Simulation summary

| Crystal | Space group | Theory | Remark | Electron effective mass [electron masses] |
|---|---|---|---|---|
| HfZr3O8 | Immm | DFT-LDA | doubtful | 0.85 |